Computed values

Crystal & Symmetry & Case & Method & Result \\
\hline
cubic C & Fd-3m & substitutional Li dopant, charge -1, spin 1, about Cs symmetry, nucleus: C with 4 C at 1.53 to 1.55 Å, 2.38 Å from the atom with the most spin, mean of 4 alike & PBEsol on HSE06 geometries & ¹³C isotropic hyperfine parameter a$_{iso}$ 12.2 MHz; ¹³C anisotropic hyperfine parameter b (A∥ = a + 2b) 2.24 MHz; ∫(ρ↑ − ρ↓) dV over the atom's Voronoi cell 0.033 electrons \\
4H-SiC & P63mc & Ru on Si's site, 4H polytype, charge -1, spin 1/2, on the hexagonal site of Si, about Cs symmetry, nucleus: C with 4 Si at 1.88 to 1.90 Å, 4.77 Å from the atom with the most spin & HSE06 & ¹³C isotropic hyperfine parameter a$_{iso}$ 14.0 MHz; ¹³C anisotropic hyperfine parameter b (A∥ = a + 2b) 1.15 MHz; ∫(ρ↑ − ρ↓) dV over the atom's Voronoi cell 0.012 electrons; s-orbital spin population in the atom's PAW sphere 0.002 electrons; net p-electron spin within the atom's projector augmented-wave sphere 0.006 electrons \\